We ran r2SCAN+rVV10 on Y₆Si₂BiSe₃ (space group C2/m, monoclinic) and found that its width of the hyperbolic region is 0.00 eV and its mean ε2 over 800–2500 nm (interband only, no Drude term) is 5.2. When Ag₂ZnBi (space group P4/mmm, tetragonal) is calculated with DFT-r2SCAN, the width of the hyperbolic region is 0.00 eV and the mean ε2 over 800–2500 nm (interband only, no Drude term) is 50. When LaIrPtGa₅ (space group Imm2, orthorhombic) is calculated with DFT-r2SCAN, the width of the hyperbolic region is 0.00 eV and the mean ε2 over 800–2500 nm (interband only, no Drude term) is 33. When YNiPt (space group Imma, orthorhombic) is calculated with DFT-r2SCAN, the width of the hyperbolic region is 0.00 eV and the mean ε2 over 800–2500 nm (interband only, no Drude term) is 47. We ran DFT-r2SCAN on Ni₅P₂ (space group Ibam, orthorhombic) and found that its width of the hyperbolic region is 0.00 eV and its mean ε2 over 800–2500 nm (interband only, no Drude term) is 37. We ran DFT-r2SCAN on CaPtSn (space group Pnma) and found that its width of the hyperbolic region is 0.00 eV and its mean ε2 over 800–2500 nm (interband only, no Drude term) is 34. When CaMgZn (space group Cmcm, orthorhombic) is calculated with DFT-r2SCAN, the width of the hyperbolic region is 0.00 eV and the mean ε2 over 800–2500 nm (interband only, no Drude term) is 33. We ran DFT-r2SCAN on Sr₈In₂Al (space group Immm, orthorhombic) and found that its width of the hyperbolic region is 0.00 eV and its mean ε2 over 800–2500 nm (interband only, no Drude term) is 27. When Ti4C3Sb (space group P63/mmc) is calculated with DFT-r2SCAN, the width of the hyperbolic region is 0.00 eV and the mean ε2 over 800–2500 nm (interband only, no Drude term) is 36. We ran DFT-r2SCAN on YGa3 (space group R-3m) and found that its width of the hyperbolic region is 0.00 eV and its mean ε2 over 800–2500 nm (interband only, no Drude term) is 62. We ran DFT-r2SCAN on CaAgAl₃ (space group I4mm, tetragonal) and found that its width of the hyperbolic region is 0.00 eV and its mean ε2 over 800–2500 nm (interband only, no Drude term) is 20. We ran DFT-r2SCAN on SrSc(BO3)2 (space group R-3) and found that its width of the hyperbolic region is 0.00 eV and its mean ε2 over 800–2500 nm (interband only, no Drude term) is 2.9. When Ti₂PdCuGa₂ (space group P6̄m2, hexagonal) is calculated with DFT-r2SCAN, the width of the hyperbolic region is 0.00 eV and the mean ε2 over 800–2500 nm (interband only, no Drude term) is 26. When Ca₃Pt₃Al (space group Cmcm, orthorhombic) is calculated with DFT-r2SCAN, the width of the hyperbolic region is 0.00 eV and the mean ε2 over 800–2500 nm (interband only, no Drude term) is 35. We ran DFT-r2SCAN on SrCa₂Pt₂ (space group P4/mbm, tetragonal) and found that its width of the hyperbolic region is 0.00 eV and its mean ε2 over 800–2500 nm (interband only, no Drude term) is 28. We ran DFT-r2SCAN on IrCuZn₃ (space group C2/m, monoclinic) and found that its width of the hyperbolic region is 0.00 eV and its mean ε2 over 800–2500 nm (interband only, no Drude term) is 39. We ran DFT-r2SCAN on Y₂MnIr₃ (space group R3̄m, rhombohedral) and found that its width of the hyperbolic region is 0.00 eV and its mean ε2 over 800–2500 nm (interband only, no Drude term) is 47. When CuZn8 (space group I4/mmm) is calculated with DFT-r2SCAN, the width of the hyperbolic region is 0.00 eV and the mean ε2 over 800–2500 nm (interband only, no Drude term) is 46. We ran DFT-r2SCAN on La₂NiPd₃Sn₄ (space group P4̄m2, tetragonal) and found that its width of the hyperbolic region is 0.00 eV and its mean ε2 over 800–2500 nm (interband only, no Drude term) is 26. When D8m W₅Si₃ is calculated with DFT-r2SCAN, the width of the hyperbolic region is 0.00 eV and the mean ε2 over 800–2500 nm (interband only, no Drude term) is 55. We ran r2SCAN+rVV10 on RhAuBi₄ (space group P4/mmm, tetragonal) and found that its width of the hyperbolic region is 0.00 eV and its mean ε2 over 800–2500 nm (interband only, no Drude term) is 44. We ran DFT-r2SCAN on La2PdAu2 (space group C2/m) and found that its width of the hyperbolic region is 0.00 eV and its mean ε2 over 800–2500 nm (interband only, no Drude term) is 39. We ran DFT-r2SCAN on Sr₆Au₅Sb (space group Immm, orthorhombic) and found that its width of the hyperbolic region is 0.00 eV and its mean ε2 over 800–2500 nm (interband only, no Drude term) is 21. When SrRhCu₂ (space group R3̄m, rhombohedral) is calculated with DFT-r2SCAN, the width of the hyperbolic region is 0.00 eV and the mean ε2 over 800–2500 nm (interband only, no Drude term) is 19.